Task: estimate the PBEsol result for Al-Ta co-doped m-ZrO2 (P21/c), 6.25 cat% Al and 6.25 cat% Ta (epitaxial constraint: polar phase (001), biaxial strain -2%, orientation of lowest energy for this phase, 1 SQS, Zr28Al2Ta2O64) (remark: not checked against measurements).
Answer: smallest pseudocubic lattice constant 4.912 Å, intermediate pseudocubic lattice parameter 5.152 Å and largest pseudocubic lattice parameter 5.343 Å

Q: What does PBEsol give for non-polar orthorhombic (Pbcn) HfO2 with Ce on 6.25% of the cation sites (clamped to the polar phase's (001) plane at -3% biaxial strain, in its own lowest orientation, one quasi-random Hf30Ce2O64 cell) (remark: not checked against measurements)?
A: The smallest pseudocubic lattice constant is 4.894 Å, the intermediate pseudocubic lattice parameter is 5.090 Å and the largest pseudocubic lattice parameter is 5.796 Å.